Calculated properties

Crystal & Symmetry & Functional & Result \\
\hline
C15H15NO5 & P-1, #2 & r2SCAN+rVV10 & nearest neighbours (H–O) 0.98 Å; nearest neighbours (H–N) 1.03 Å; nearest neighbours (C–H) 1.08 Å; nearest neighbours (C–O) 1.25 Å; nearest neighbours (C–C) 1.37 Å \\
MgHg4Se5 & I-4m2 & HSE & computed band gap 0.41 eV \\